DFT results

formula  space group  functional  magnetization M [Bohr magnetons per atom]
cubic MgRh2Si  Fm-3m  r2SCAN+rVV10  0.00
monoclinic Hg2Ta2O7  C2/c  r2SCAN meta-GGA  0.00
orthorhombic ordered In0.25Ga0.25Al0.5P  Pmn21  r2SCAN meta-GGA  0.00
YZrAs2  Fd-3m  r2SCAN meta-GGA  0.00
tetragonal PbSnSe2  P4mm  vdW-DF3-opt2  0.00
monoclinic HfAs2O7 (hafnium pyroarsenate)  Cc  r2SCAN meta-GGA  0.00
orthorhombic Hf6Ge4Si4SbTe  Pmm2  r2SCAN meta-GGA  0.00
BaSi4O9  Ama2  r2SCAN meta-GGA  0.00
SrThBi2  R-3m  r2SCAN+rVV10  0.00
monoclinic ordered ThTe1.5Se1.5  Pm  r2SCAN meta-GGA  0.00
Hf4Au3AlN2  P-3m1  r2SCAN meta-GGA  0.00
tetragonal Ca2Al6O11  P42/mnm  r2SCAN meta-GGA  0.00